formula  space group  case  method  result
mercury(II) oxide (HgO)  #160  on the lattice of CdO  r²SCAN  mean distance to the nearest neighbour 2.190 Å; mean distance from the Hg site to its 4 nearest neighbours 2.208 Å
Cu2SiS2Te  #44  on the lattice of Cu2GeS2Te  r²SCAN  mean distance to the nearest neighbour 2.278 Å; mean distance from the Si site to its 2 nearest neighbours 2.141 Å
Ru5Sn2Si  #69  on the lattice of Fe5Sn2Si  PBEsol  mean distance to the nearest neighbour 2.502 Å; mean distance from the Ru site to its first shell of neighbours 2.637 Å
Au7Ni2In2  C2/m  on the lattice of Au7Ag2In2  r²SCAN  mean distance to the nearest neighbour 2.666 Å; mean distance from the Ni site to its 11 nearest neighbours 2.953 Å
rutile SnO2  P42/mnm  +1.6% uniaxial strain along [110], other dimensions held  HSE06  mean distance to the nearest neighbour 2.063 Å; shortest distance from O to its first shell of neighbours 2.057 Å; longest distance from O to its first shell of neighbours 2.093 Å
BeCdSnGeP4  I-4  on the lattice of BeCdSnSiP4  HSE06  mean distance to the nearest neighbour 2.292 Å; mean distance from the Ge site to its 4 nearest neighbours 2.344 Å
AlB2-type chromium diboride  -  +2% biaxial strain in the (0001) plane, other dimensions held  PBEsol  mean distance to the nearest neighbour 1.918 Å; shortest distance from Cr to its first shell of neighbours 2.276 Å; longest distance from Cr to its first shell of neighbours 2.276 Å
AgPSe  Pnma  +1.6% biaxial strain in the (001) plane, other dimensions held  r²SCAN  mean distance to the nearest neighbour 2.303 Å; shortest distance from P to its first shell of neighbours 2.244 Å; longest distance from P to its first shell of neighbours 2.421 Å